Simulation summary

According to HSE06 on r²SCAN+rVV10 geometries, wurtzite AlN with Hf on 6.25% of the cation sites and compensating vacancies on 2.08% of the cation sites ((0001) film at +1% biaxial strain, one quasi-random Al44Hf3N48 cell, lowest unconstrained path found for polarization reversal in 48 formula units) (remark: not checked against measurements) has a ferroelectric switching barrier of 74.5 meV per formula unit.

According to r²SCAN+rVV10, wurtzite AlN doped with O (6.25% of anion sites), charge-compensated by cation vacancies (2.08% of cation sites) ((0001) film at +3% biaxial strain, Al47N45O3 cell, lowest unconstrained path found for polarization reversal in 48 formula units) (remark: not checked against measurements) has a ferroelectric switching barrier of 70.8 meV per formula unit.

According to r²SCAN+rVV10, wurtzite AlN with Ga on 4.17% of the cation sites and La on 4.17% of the cation sites (stress-free, one quasi-random Al44Ga2La2N48 cell, lowest unconstrained path found for polarization reversal in 48 formula units) (remark: not checked against measurements) has a ferroelectric switching barrier of 82.4 meV per formula unit.

According to r²SCAN, wurtzite-structure GaN containing 16.7 at.% beryllium and 16.7 at.% titanium relative to total cations (stress-free, single Ga32Be8Ti8N48 special quasirandom structure, lowest-barrier path found without constraints for polarization reversal in 48 formula units) (remark: not checked against measurements) has a ferroelectric switching barrier of 88.2 meV per formula unit.

According to PBEsol, ZrO2 in space group Pca2₁ (No. 29) ((101) thin film, -1% biaxial misfit strain, collective polarization reversal with O²⁻ moving across the cation layers, via space group Pbcm) (remark: not checked against measurements) has a ferroelectric switching barrier of 127.4 meV per formula unit and a spontaneous polarization P_s (half the switched charge along c) of 65.1 μC/cm2.

At the PBEsol level, Sn-doped polar orthorhombic HfO2 (Pca2₁) with Sn on 6.25% of cation sites ((111) thin film, 0% epitaxial strain, one Hf30Sn2O64 SQS supercell, lowest unconstrained path found for ferroelectric switching of 32 f.u.) (remark: not checked against measurements) shows a ferroelectric switching barrier of 51.7 meV per formula unit.

According to r²SCAN+rVV10, polar orthorhombic Hf0.25Zr0.75O2 (space group 29) with cation-site Gd at 6.25% and compensating O vacancies on 1.56% of the O sublattice (zero stress, one Zr23Hf7Gd2O63 SQS supercell, coherent switching, oxygen moving across the cation planes, Pbcm pathway) (remark: not checked against measurements) has a ferroelectric switching barrier of 135.0 meV per formula unit, an energy offset of the reversed-polarization state from the starting state, without dopant migration of 3.5 meV per formula unit and a spontaneous polarization P_s (half the switched charge along c) of 65.8 μC/cm2.

At the LDA level, polar orthorhombic Hf0.75Zr0.25O2 (space group 29) with cation-site Sr at 3.12% and compensating O vacancies on 1.56% of the O sublattice (zero stress, one Hf23Zr8SrO63 SQS supercell, coherent switching, oxygen moving across the cation planes, Pbcm pathway) (remark: not checked against measurements) shows a ferroelectric switching barrier of 152.0 meV per formula unit, an energy offset of the reversed-polarization state from the starting state, without dopant migration of -1.6 meV per formula unit and a spontaneous polarization P_s (half the switched charge along c) of 65.1 μC/cm2.

At the r²SCAN level, wurtzite-structure AlN containing 8.33 at.% zinc and 8.33 at.% hafnium relative to total cations ((0001) thin film, -3% epitaxial strain, one Al40Zn4Hf4N48 SQS supercell, lowest unconstrained path found for ferroelectric switching of 48 f.u.) (remark: not checked against measurements) shows a ferroelectric switching barrier of 92.0 meV per formula unit.

According to r²SCAN, polar orthorhombic (Pca21) HfO2 with Y on 6.25% of the cation sites and V on 6.25% of the cation sites (stress-free, one quasi-random Hf28Y2V2O64 cell, uniform polarization reversal through the tetragonal structure) (remark: not checked against measurements; the tetragonal structure is distorted) has a ferroelectric switching barrier of 21.9 meV per formula unit, an energy offset of the reversed-polarization state from the starting state, without dopant migration of -6.0 meV per formula unit and a spontaneous polarization P_s (half the switched charge along c) of 39.8 μC/cm2.

At the r²SCAN level, wurtzite AlN with Mg on 25% of the cation sites and Sn on 25% of the cation sites (stress-free, one quasi-random Al24Mg12Sn12N48 cell, uniform polarization reversal through the layered hexagonal structure) (remark: not checked against measurements) shows a ferroelectric switching barrier of 213.2 meV per formula unit, an energy offset of the reversed-polarization state from the starting state, without dopant migration of 1.2 meV per formula unit and a spontaneous polarization P_s (half the switched charge along c) of 121.1 μC/cm2.

At the HSE06 on r²SCAN+rVV10 geometries level, the polar Pca2₁ phase of Hf0.5Zr0.5O2 with 3.12 cat.% Mg and 3.12 cat.% W (stress-free, single Hf15Zr15MgWO64 special quasirandom structure, lowest-barrier path found without constraints for polarization reversal in 32 formula units) (remark: not checked against measurements) shows a ferroelectric switching barrier of 38.5 meV per formula unit.